Calculated properties

At the r2SCAN level, the (010) surface plane of Zr<sub>3</sub>MoRu<sub>2</sub>Si<sub>3</sub> (Amm2, #38) (17.7 Å film) shows a mean distance to the nearest neighbour of 2.570 Å, a distance between the film's outermost nuclei of 16.44 Å and a shortest distance between two atoms of 2.385 Å. At the HSE06+D3(BJ) level, Nb<sub>2</sub>W<sub>2</sub>S<sub>7</sub>Te (Cm, #8) shows a density of states within about 0.4 eV of the Fermi level of 0.351 states/eV per atom. According to PBEsol, neutral H in an interstitial position (H<sub>i</sub>) in Fe<sub>2</sub>TlS<sub>2</sub> (I4/mmm, #139) (25-atom cell) has a density of states within about 0.4 eV of the Fermi level of 0.500 states/eV per atom. At the SOGGA11-X level, InGa<sub>3</sub>Te<sub>3</sub>S (P3m1, #156) shows a computed widest gap near the Fermi level of 2.707 eV and a computed gap between filled and empty levels of 2.707 eV. According to r2SCAN, YNiAl<sub>2</sub> (Cmcm, #63) has a bulk modulus of 97 GPa. According to r2SCAN, CrPd<sub>3</sub>Au (C2/c, #15) (remark: not the ground state) has a net moment of 0.76 μB/atom. At the r2SCAN level, Ba substituting for Nb in NbS (P3m1) (1 in 18) shows a substitution energy of 2.30 eV. At the LDA level, substitutional Tl on the Sn site (Tl<sub>Sn</sub>) in tetragonal SnO (1 in 16) (remark: doubtful: it includes the strain energy of another functional's geometry) shows a substitution energy of 0.84 eV.